| Crystal | Symmetry | System | Method | Remark | Result |
|---|---|---|---|---|---|
| (010)-oriented Ag₂GeTe₃ surface | No. 9 | 6.7 Å thick film | HSE | - | electron affinity (EA) 4.5 eV |
| PtAg3 | C2/m | - | GGA-PBEsol | - | N(E) within ~0.2 eV of E_F 0.352 states/eV per atom; average Fermi velocity 8.206 10⁵ m/s; G_VRH 45.08 GPa; VRH Young's modulus 123.2 GPa; Poisson's ratio from the Hill-averaged bulk and shear moduli 0.366; longitudinal sound velocity v_l (polycrystalline) 3.999 km/s |
| Rh₄NiZnIn₂ | No. 123 | Au_Zn center, 1 of 4 replaced | GGA-PBEsol | - | N(E) within ~0.4 eV of E_F 0.797 states/eV per atom; spin polarization ratio near the Fermi energy -33.99 %; net spin magnetisation per cell 7.707 μ_B; largest atomic spin magnetic moment 0.894 μ_B |
| Zr₃S₅Te | - | free-standing 2D crystal | GGA-PBEsol | - | electron affinity (EA) 5.2 eV |
| MnCo₃ | No. 166 | - | GGA-PBEsol | doubtful | N(E) within ~0.4 eV of E_F 1.433 states/eV per atom; spin polarization ratio near the Fermi energy 36.68 %; G_VRH 142.9 GPa; VRH Young's modulus 351.6 GPa; C11 431.1 GPa; C12 128.0 GPa |
| Sc₆RuTeSe | No. 174 | - | PET-OMAD-S (machine-learned potential) | - | formation energy -0.8 eV per atom |
| (001)-oriented HfPd₄Au₄ surface | No. 139 | 7.8 Å thick film | r²SCAN | - | N(E) within ~0.2 eV of E_F 0.393 states/eV per atom |
| Hf₃ScAs₂ | No. 115 | - | MS-B86bl | - | atomic volume 19 Å³/atom |